{"compound": "Al1 Ga1 In1 P3", "space_group": "No. 9", "system": "(010) surface plane, 5.9 Å film", "method": "PBEsol", "surface energy per unit area [J m⁻²]": 0.93}
{"compound": "Cu1 Pt2", "space_group": "No. 63", "system": "(001) surface plane, 3.9 Å film", "method": "rMS-RPBEl", "remark": "doubtful: it includes the strain energy of another functional's geometry", "surface energy per unit area [J m⁻²]": 2.04}
{"compound": "ordered Cd0.6Zn0.4S", "space_group": "No. 5", "system": "(100) surface plane, 4.5 Å film", "method": "PBEsol", "surface energy per unit area [J m⁻²]": 0.70}
{"compound": "pyrite-type MgO2", "system": "(110) surface plane, 6.8 Å film", "method": "r2SCAN+D3(BJ)-ATM", "surface energy per unit area [J m⁻²]": 2.12}
{"compound": "Ag1 Al2 Cu1 S4", "space_group": "No. 121", "system": "(100) surface plane, 8.0 Å film", "method": "PET-MAD-S 1.6+D3(BJ) (machine-learned potential)", "surface energy per unit area [J m⁻²]": 1.43}
{"compound": "Au1 Ga3 Sc4", "space_group": "No. 123", "system": "(110) surface plane, 11.8 Å film", "method": "HSE06", "remark": "doubtful: it includes the strain energy of another functional's geometry", "surface energy per unit area [J m⁻²]": 1.20}
{"compound": "Ru2 Si2 Yb1", "space_group": "No. 139", "system": "(100) surface plane, 8.3 Å film", "method": "r²SCAN", "surface energy per unit area [J m⁻²]": 2.22}
{"compound": "Al1 Ba1 Cu2", "space_group": "No. 166", "system": "(11-20) surface plane, 12.8 Å film", "method": "r²SCAN", "surface energy per unit area [J m⁻²]": 0.92}
{"compound": "As1 Au1 Te1", "space_group": "No. 2", "system": "(100) surface plane, 11.8 Å film", "method": "HSE06", "remark": "doubtful: it includes the strain energy of another functional's geometry", "surface energy per unit area [J m⁻²]": 0.28}
{"compound": "Mg5 Pt2", "space_group": "No. 15", "system": "(001) surface plane, 3.7 Å film", "method": "PBEsol", "surface energy per unit area [J m⁻²]": 1.11}
{"compound": "Y3Te2S2", "space_group": "C2/m", "system": "(001) surface, 21.5 Å film", "method": "HSE06", "remark": "doubtful: it includes the strain energy of another functional's geometry", "surface energy per unit area [J m⁻²]": 0.35}
{"compound": "Cr2 Rh3 Zn1", "space_group": "No. 123", "system": "(101) surface plane, 11.3 Å film", "method": "optB86b-vdW", "remark": "doubtful: it includes the strain energy of another functional's geometry", "surface energy per unit area [J m⁻²]": 2.26}